Simulation summary

We ran transition-state theory on HSE06-D3(BJ)//r²SCAN+rVV10 on MoCl5 adsorbed on a full inhibitor layer of butyltrihydroxysilane (bound by Si(nBu)(OH)3 + H* → SiC4H11O2* + H2O; 2.8 per nm²), less one molecule per cell, on a-SiO2 slab with 4.1 surface OH per nm² (supercell area of 1.45 nm²) (remark: not checked against measurements; one patch of a glass that a learned potential made; the slab has a lower form; with estimated vibrations) and found that its Arrhenius activation energy of molecular desorption (400 °C) is 1.42 eV, its log10 of the rate constant of molecular desorption in s⁻¹ (250 °C) is 5.0, its log10 of the rate constant of molecular desorption in s⁻¹ (400 °C) is 8.0 and its log10 of the rate constant of molecular desorption in s⁻¹ (550 °C) is 10.0.